Simulation summary

Formula	Space group	System	Theory	Remark	Result
trigonal Sr3Ag2Sn2P4 (strontium silver tin phosphide)	P-3m1	using the Sr3Ag2Zn2P4 cell parameters	rMS-RPBEl	-	D(E) averaged from about 0.4 eV below to about 0.4 eV above EF 0.180 states/eV per atom
tetragonal Nb-Mo compound Nb5Mo3	P4/mmm	-1% equibiaxial strain in (100)	DFT-PBEsol	-	volume per atom 16.4 Å3/atom
FeCo4Mn	P6/mmm	+1.2% uniaxial strain along [0001]	DFT (LDA)	doubtful	D(E) averaged from about 0.2 eV below to about 0.2 eV above EF 1.202 states/eV per atom; spin polarization around the Fermi energy -26.62 %; maximum site-projected spin moment 2.476 μ_B
orthorhombic Pb4Se2STe	Cmmm	-	LAK	-	volume per atom 31.9 Å3/atom